RbKPdO2 (space group Imm2) by r²SCAN+rVV10 → formation energy from the elements -1.2 eV atom⁻¹
CoSr₂O₃F (space group P4/nmm) by DFT-PBE → formation energy from the elements -2.4 eV atom⁻¹
In₂Pt (space group Fm-3m) by DFT-r2SCAN → formation energy from the elements -0.6 eV atom⁻¹
Zn₁₈Ta₅ (space group P-3m1) by DFT-r2SCAN → formation energy from the elements 0.0 eV atom⁻¹
Fe₅Ge₃O₁₂ (space group P1) by r²SCAN+U → formation energy from the elements -1.7 eV atom⁻¹
TiKCl₃ (space group Pnma) by DFT-r2SCAN → formation energy from the elements -2.0 eV atom⁻¹
Tl₅Sm₃ (space group Cmcm) by DFT-r2SCAN → formation energy from the elements -0.5 eV atom⁻¹
pyroxene MnNaGe₂O₆ by DFT-r2SCAN → formation energy from the elements -1.9 eV atom⁻¹
AuFeRb₂F₆ (space group I4/m) by r²SCAN+U → formation energy from the elements -2.4 eV atom⁻¹
Zr₈O₃ (space group I4/mmm) by DFT-r2SCAN → formation energy from the elements -1.6 eV atom⁻¹
FeAl2O4 (space group Fd-3m) by DFT-PBE → formation energy from the elements -2.4 eV atom⁻¹ [measured: formation enthalpy = -1966.5 kJ/mol (hercynite, 298 K)]
Cr3Si (space group Pm-3n) by DFT-PBE → formation energy from the elements -0.3 eV atom⁻¹ [measured: formation enthalpy = -138.1 kJ/mol (A15)]
NiKH₃ (space group Pm-3m) by DFT-r2SCAN → formation energy from the elements -0.1 eV atom⁻¹
α-LaS2 (space group P21/c) by vdW-DF-cx → formation energy from the elements -2.0 eV atom⁻¹ [measured: LaS2 (phase not stated): formation enthalpy = -2.096 eV/atom (298 K)]
AgIO₄ (space group I4₁/a) by DFT-r2SCAN → formation energy from the elements -0.1 eV atom⁻¹
CuWB (space group Cmcm) by DFT-PBE → formation energy from the elements -0.1 eV atom⁻¹